Calculated properties

amorphous HfO2 with 6.7×10¹⁴ OH/cm², reaction [C5H7O2]* + Hf(MeCp)2Me2 → Me* + [C5H7O2]Hf(MeCp)2Me* (Hf(MeCp)2Me2 = dimethylbis(methylcyclopentadienyl)hafnium) at a full inhibitor layer of acetylacetone (enol) (bound by Hacac + OH* → C5H7O2* + H2O; 3.3 per nm²), less one molecule per cell,, supercell area 1.19 nm², p_gas = 10 Pa / transition-state theory on optB88-vdW//r²SCAN+rVV10 (remark: not checked against measurements; an unconfirmed saddle; one patch of a glass that a learned potential made; with estimated vibrations) / log10 of the rate constant of the reaction from the adsorbed state in s⁻¹ (250 °C): -8.8
a-Al2O3 (F coverage: 7.2 nm⁻²), methoxo(methyl)bis(methylcyclopentadienyl)hafnium adsorbed, lateral cell area: 2.22 nm² / transition-state theory on rev-vdW-DF2//r²SCAN+rVV10 (remark: not checked against measurements; one patch of a glass that a learned potential made; the slab has a lower form) / Arrhenius activation energy of molecular desorption (250 °C): 1.84 eV / log10 of the rate constant of molecular desorption in s⁻¹ (150 °C): -1.3 / log10 of the rate constant of molecular desorption in s⁻¹ (250 °C): 2.9 / log10 of the rate constant of molecular desorption in s⁻¹ (350 °C): 5.8 / log10 of the rate constant of molecular desorption in s⁻¹ (450 °C): 7.8
hydroxylated (-111) surface of monoclinic ZrO2, with 4.5 bridging OH groups per nm², reaction O-H* + Ru(cymene)(chd) → O-Ru(cymene)(chd·H)* (Ru(cymene)(chd) = (1,3-cyclohexadiene)(p-cymene)ruthenium), supercell area 1.33 nm², p_gas = 10 Pa / transition-state theory on ωB97M-V//r²SCAN+rVV10 (remark: r2SCAN+rVV10 missed its lab check on sticking probabilities; a lower path may exist; the product can fall back, so it assumes a further step that takes 1 s; the saddle may be that of another motion; with estimated vibrations) / log10 of the net rate per site in s⁻¹, ignoring competing reactions (150 °C): -13.5 / log10 of the net rate per site in s⁻¹, ignoring competing reactions (250 °C): -13.5 / log10 of the net rate per site in s⁻¹, ignoring competing reactions (350 °C): -13.8 / log10 of the net rate per site in s⁻¹, ignoring competing reactions (450 °C): -14.0
amorphous WO3 slab with a surface OH density of 4.1 per nm², modeling the native oxide on tungsten, reaction O-H* + MoO2Cl2 → O-MoO2Cl* + HCl at a full inhibitor layer of trimethoxy(propyl)silane (bound by Si(nPr)(OMe)3 + H* → SiC5H13O2* + CH4O; 2.0 per nm²), lateral cell area: 1.46 nm² / optB88-vdW//r²SCAN+rVV10 (remark: not checked against measurements; a product has no bond to the surface, and might desorb; a surface atom is drawn up, over an unknown barrier; one patch of a glass that a learned potential made) / reaction energy (from the separated reactants to the adsorbed products): 0.08 eV
clean TiN(100), trihydrido(trimethylamine)aluminium adsorbed, lateral cell area: 1.16 nm² / optB88-vdW//r²SCAN+rVV10 (remark: not checked against measurements; its electronic state is in doubt) / molecular adsorption energy (negative if bound): -1.94 eV
pristine W(110), reaction MoCl5 → MoCl5* (between the inhibitors) at a full inhibitor layer of butanethiol (bound by BuSH → C4H9S* + ½ H2; 6.1 per nm²), less one molecule per cell,, lateral cell area: 1.48 nm² / optB88-vdW//r²SCAN+rVV10 (remark: not checked against measurements; the inhibitors move aside, over an unknown barrier; the reference layer relaxed to a lower form) / reaction energy (from the separated reactants to the adsorbed products): -3.80 eV
pristine Cu(111), reaction TiBr4 → TiBr3* + Br* at a full inhibitor layer of aniline (bound by aniline → C6H6N* + ½ H2; 5.4 per nm²), supercell area 1.48 nm², p_gas = 10 Pa / transition-state theory on optB88-vdW//r²SCAN+rVV10 (remark: not checked against measurements; a surface atom is drawn up, over an unknown barrier; from a constrained structure, not a true saddle; the inhibitors move aside, over an unknown barrier; the top may be a constrained point on the way into the layer; the top of the way in, as none of the reaction's own was located; with estimated vibrations) / Arrhenius activation energy of the reaction from the adsorbed state (400 °C): 3.06 eV / log10 of the rate constant of the reaction from the adsorbed state in s⁻¹ (400 °C): -9.9 / log10 of the forward rate per site in s⁻¹, ignoring the reverse reaction (400 °C): -19.6
H/Si0.5Ge0.5(100)-(2×1) (two H per dimer, one on each atom), GeCl4 adsorbed, lateral cell area: 1.22 nm² / optB88-vdW//r²SCAN+rVV10 (remark: not checked against measurements; one random arrangement of the alloy) / molecular adsorption energy (negative if bound): -0.46 eV
pristine Ru(0001), bis(acetylacetonato)dicarbonylruthenium adsorbed on a full inhibitor layer of bis(dimethylamino)dimethylsilane (bound by SiMe2(NMe2)2 → SiC6H17N2* + ½ H2; 1.9 per nm²), lateral cell area: 1.57 nm² / r²SCAN+rVV10 / shortest distance from the molecule's O to an inhibitor's H: 2.40 Å / net Bader charge of the adsorbed molecule: -0.04 e
Cu2O(100) with 5.6 bridging OH per nm² (a model of copper's native oxide), carrying the product of O-H* + WCl5 → O-WCl4* + HCl, H2 adsorbed, 1.43 nm² cell, gas at 10 Pa / transition-state theory on rev-vdW-DF2//r²SCAN+rVV10 (remark: not checked against measurements) / log10 of the equilibrium fractional coverage by the intact molecule, ignoring reactions (250 °C): -10.9
Mo(110), with half a layer of O in threefold hollows (2×1), tetrakis(dimethylamido)hafnium adsorbed on a full inhibitor layer of (dimethylamino)trimethylsilane (bound by SiMe3(NMe2) → SiC3H9* + C2H6N*; 1.1 per nm²), 1.82 nm² cell, gas at 10 Pa / transition-state theory on rev-vdW-DF2//r²SCAN+rVV10 (remark: not checked against measurements; it binds more strongly between the inhibitors; rates may be too high at low temperature; with estimated vibrations) / log10 of the equilibrium fractional coverage by the intact molecule, ignoring reactions (250 °C): -9.0
bare Mo(110) versus AlN(0001), with NH2 on three in four of the top Al atoms and NH3 on the rest, initial uptake of bis(ethylbenzene)molybdenum with no inhibitor, precursor at 10 Pa / transition-state theory on optB88-vdW//r²SCAN+rVV10 (no better than guessing on published processes) (remark: r2SCAN+rVV10 missed its lab check on sticking probabilities; first steps on ideal surfaces, not a film's selectivity; this approach missed its lab check on selectivity; uptake on AlN is rough; uptake on Mo(110) may be too high) / log10 of the uptake rate on Mo(110) over that on AlN (150 °C): 14.4 / log10 of the uptake rate on Mo(110) over that on AlN (250 °C): 12.3 / log10 of the uptake rate on Mo(110) over that on AlN (350 °C): 10.9
amorphous Si3N4 with 4.3 NH2 and 4.3 NH per nm², reaction N-H* + Ir(acac)3 → N-Ir(acac)2* + Hacac (Ir(acac)3 = tris(acetylacetonato)iridium), 2.33 nm² cell / optB88-vdW//r²SCAN+rVV10 (remark: not checked against measurements; its edge-sharing tetrahedra may be unusually reactive; one patch of a glass that a learned potential made; the slab has a lower form) / reaction energy (from the separated reactants to the adsorbed products): -0.47 eV / reaction energy (from the separated reactants to the separated products): 0.90 eV / desorption energy of the gaseous product: 1.36 eV
distorted cubic TaN(100), bare, reaction Mo(PhEt)2 → C16H19Mo* + H* (by C-H scission, with the H going to the surface's N; Mo(PhEt)2 = bis(ethylbenzene)molybdenum), lateral cell area: 1.54 nm² / optB88-vdW//r²SCAN+rVV10 (remark: r2SCAN+rVV10 missed its lab check on barriers; a higher saddle may lie on the way; a structure isn't fully relaxed; its electronic state is in doubt; the ideal slab's distortion is peculiar to this cell) / transition-state energy (relative to the separated reactants): -0.76 eV
pristine Co(0001), reaction HfCp2Me2 → C12H15Hf* + H* (by C-H scission; HfCp2Me2 = bis(cyclopentadienyl)dimethylhafnium), supercell area 0.84 nm², p_gas = 10 Pa / transition-state theory on optB88-vdW//r²SCAN+rVV10 (remark: r2SCAN+rVV10 missed its lab check on sticking probabilities; assumes that the H is carried off; crowded by its periodic images; other bonds change too) / log10 of the net rate per site in s⁻¹, ignoring competing reactions (150 °C): 4.1 / log10 of the net rate per site in s⁻¹, ignoring competing reactions (250 °C): 4.1 / log10 of the net rate per site in s⁻¹, ignoring competing reactions (350 °C): 3.9 / log10 of the net rate per site in s⁻¹, ignoring competing reactions (450 °C): 3.3
clean (001) surface of C54-TiSi2, methoxo(methyl)bis(methylcyclopentadienyl)hafnium adsorbed, supercell area 1.57 nm², p_gas = 10 Pa / transition-state theory on rev-vdW-DF2//r²SCAN+rVV10 (remark: not checked against measurements; a lower, reacted state exists; the slab has a lower form) / log10 of the equilibrium fractional coverage by the intact molecule, ignoring reactions (250 °C): -1.8
amorphous TiO2 at an OH density of 4.1 per nm² on which Ru(dmpd)2 has reacted with a surface O-H* to give O-Ru(dmpd)* and Hdmpd, H2 adsorbed, supercell area 1.46 nm², p_gas = 10 Pa / transition-state theory on rev-vdW-DF2//r²SCAN+rVV10 (remark: not checked against measurements; one patch of a glass that a learned potential made; the precursor's own reaction is doubtful) / log10 of the equilibrium fractional coverage by the intact molecule, ignoring reactions (250 °C): -7.6
SiOCH, modeled as methylated amorphous SiO2 with 2.8 Si-CH3 and 1.4 OH per nm², Si(NCO)4 adsorbed on a full inhibitor layer of (dimethylamino)trimethylsilane (bound by SiMe3(NMe2) + H* → SiC3H9* + C2H7N; 0.7 per nm²), lateral cell area: 1.45 nm² / transition-state theory on ωB97M-V//r²SCAN+rVV10 (remark: not checked against measurements; one patch of a glass that a learned potential made; the slab may have a lower form; with estimated vibrations) / Arrhenius activation energy of molecular desorption (250 °C): 0.70 eV / log10 of the rate constant of molecular desorption in s⁻¹ (150 °C): 9.4 / log10 of the rate constant of molecular desorption in s⁻¹ (250 °C): 11.0 / log10 of the rate constant of molecular desorption in s⁻¹ (350 °C): 12.1
Ru(0001) surface covered by disordered RuO2 with 3.8 OH/nm² (Ru native-oxide model), reaction Ru(EtCp)2 → C14H17Ru* + H* (by C-H scission, and then H2O leaves to the gas; Ru(EtCp)2 = bis(ethylcyclopentadienyl)ruthenium) at a full inhibitor layer of pyridine (bound by pyridine → pyridine*; 1.9 per nm²), less one molecule per cell,, supercell area 1.57 nm², p_gas = 10 Pa / transition-state theory on optB88-vdW//r²SCAN+rVV10 (remark: not checked against measurements; its electronic state is in doubt; one patch of a glass that a learned potential made; with estimated vibrations) / Arrhenius activation energy of desorption of the gaseous product (250 °C): 0.76 eV / log10 of the rate constant of desorption of the gaseous product in s⁻¹ (250 °C): 6.0